| Compound | Case | Theory | Remark | Quadrupole coupling C_Q of ⁷¹Ga [MHz] |
|---|---|---|---|---|
| amorphous InGaZnO4 | Ga atom (bonded to 5 O at 1.86 to 2.01 Å), defect-free, quenched sample 6 | LAK on r²SCAN geometries | such values missed their lab check; a learned potential made the glass | 13.1 |